- hexagonal FeN₃O₃Br (P6₃mc, #186): r2SCAN+rVV10 (remark: doubtful) hole mass (harmonic mean over directions) 3.765 m_e
- monoclinic ordered YCuSe₀.₇₅S₀.₂₅Te (Pm, #6): r2SCAN hole mass (harmonic mean over directions) 0.387 m_e
- monoclinic CsNaZn₃O₄ (Cm, #8): PBEsol hole mass (harmonic mean over directions) 1.133 m_e
- monoclinic LuBi₃Mo₄N₁₂ (C2, #5): PBEsol hole mass (harmonic mean over directions) 0.951 m_e
- cubic Sr₃SnS₄ (Pm3̄m, #221): PBEsol hole mass (harmonic mean over directions) 0.052 m_e, shear modulus (Hill average) 31.99 GPa, Young's modulus (Hill average) 80.49 GPa, elastic constant C11 129.7 GPa, elastic constant C12 18.33 GPa
- Ba3SrTa2O9 (P63/m), +1.6% biaxial strain in the (0001) plane: PBEsol (remark: doubtful) hole mass (harmonic mean over directions) 3.796 m_e
- HgZnSSe (P63mc): PBEsol (remark: doubtful: the gap is so narrow that the bands may be inverted) hole mass (harmonic mean over directions) 0.089 m_e
- NaCl3 (R-3m), -0.5% uniaxial strain along [1-100]: PBEsol (remark: doubtful) hole mass (harmonic mean over directions) 2.340 m_e
- monoclinic SrPb₅Se₆ (C2/m, #12): r2SCAN hole mass (harmonic mean over directions) 0.333 m_e
- monoclinic C₂₀H₁₂I₂N₄O₄ (Cc, #9): mTASK hole mass (harmonic mean over directions) 1.434 m_e
- orthorhombic AlGaS₂Se (Cmc2₁, #36), under biaxial strain of +0.8% in the (010) plane: GLLB-SC hole mass (harmonic mean over directions) 1.023 m_e
- triclinic C₂H₁₈CdN₂O₁₂S₂ (P1̄, #2), under biaxial strain of +0.8% in the (001) plane: rVV10 (remark: doubtful) hole mass (harmonic mean over directions) 4.149 m_e
- triclinic ordered Al₀.₅Ga₁.₅Sn₂O₇ (P1, #1): r2SCAN hole mass (harmonic mean over directions) 1.504 m_e
- wurtzite aluminum arsenide, uniaxial strain ∥ [0001]: -2%: rSCAN hole mass (harmonic mean over directions) 0.302 m_e, energy relative to the unstrained cell 4.348 meV/atom, uniaxial stress, positive in tension -3.038 GPa
- Sr2SI2 (R-3m): r2SCAN+D3(BJ) hole mass (harmonic mean over directions) 0.710 m_e, shear modulus (Hill average) 10.88 GPa, Young's modulus (Hill average) 27.35 GPa, elastic constant C11 45.75 GPa, elastic constant C12 11.83 GPa
- BeCu2SiS4 (Aem2): r2SCAN (remark: doubtful) hole mass (harmonic mean over directions) 1.125 m_e
- MgHgGe2P4 (I-4), +2.4% uniaxial strain along [001]: WC hole mass (harmonic mean over directions) 0.195 m_e
- Na2AuBi3ZrS8 (C2/m): WC hole mass (harmonic mean over directions) 0.370 m_e
- cubic perovskite strontium stannate: LDA (VWN) (remark: doubtful) hole mass (harmonic mean over directions) 0.983 m_e
- hexagonal KSnAs (P6₃mc, #186): LDA hole mass (harmonic mean over directions) 0.264 m_e
- tetragonal Y₃Sc₂Ga₂N₇ (I4/mmm, #139): r2SCAN hole mass (harmonic mean over directions) 0.361 m_e
- trigonal TlCdCrCl₆ (P312, #149): vdW-DF2 hole mass (harmonic mean over directions) 3.590 m_e, largest spin moment on one atom 2.760 μB
- PdSiS (Pca21): MS-B86bl hole mass (harmonic mean over directions) 0.372 m_e
- rhombohedral Sc₂InSbO₆ (R3, #146): LAK hole mass (harmonic mean over directions) 2.526 m_e